Simulation summary

Task: estimate the transition-state theory on r2SCAN+rVV10 (no better than guessing on published processes) result for the initial uptake of (1-ethyl-1,4-cyclohexadiene)(ethylbenzene)ruthenium after the inhibitor acetylacetone (enol) (100 Pa; a layer with a one-molecule gap in each cell wherever it stays) on bare ruthenium(0001) versus amorphous SiO2, OH coverage 4.1 nm⁻² (precursor pressure of 10 Pa) (remark: this method missed its lab check on sticking probabilities; first steps on ideal surfaces, not a film's selectivity; one patch of a glass that a learned potential made; the limits are for a further step that takes 1 s or no time; the reference surface relaxed to a lower form; the slab has a lower form; this approach missed its lab check on selectivity; uptake on Ru(0001) is rough; uptake on SiO2 is rough).
Answer: lower limit of log10 of the uptake rate on Ru(0001) over that on SiO2 (150 °C) -16.8, lower limit of log10 of the uptake rate on Ru(0001) over that on SiO2 (250 °C) -14.1, lower limit of log10 of the uptake rate on Ru(0001) over that on SiO2 (350 °C) -11.8, upper limit of log10 of the uptake rate on Ru(0001) over that on SiO2 (150 °C) -12.4, upper limit of log10 of the uptake rate on Ru(0001) over that on SiO2 (250 °C) -6.9 and upper limit of log10 of the uptake rate on Ru(0001) over that on SiO2 (350 °C) -4.2